polar orthorhombic HfO2 [Pca2_1], pair made of Si at the Hf position and Mg at the Hf position, charge -1, spin 1/2, about C1 symmetry, nucleus: Hf with 7 O at 2.09 to 2.22 Å, 3.58 Å from the atom with the most spin
functional: HSE06
remark: this charge is never the stable one; the electron may be partly the host's own; the isotropic part lacks core polarization
Hf-177 isotropic HFCC: -7.43 MHz
dipolar ¹⁷⁷Hf hyperfine coupling constant T (A∥ = a_iso + 2T): 0.26 MHz

ordered Hf0.5Zr0.5O2 [Pc], pair made of interstitial O and W at the Hf position, polar orthorhombic phase, Hf and Zr in alternate (001) planes, charge -2, spin 1, about C1 symmetry, nucleus: Hf with 7 O at 2.05 to 2.24 Å, 3.5 Å from the atom with the most spin
functional: PBEsol on HSE06 geometries
remark: hardly checked against measurements for such a metal; the isotropic part lacks core polarization
Hf-177 isotropic HFCC: 13.6 MHz
dipolar ¹⁷⁷Hf hyperfine coupling constant T (A∥ = a_iso + 2T): 0.47 MHz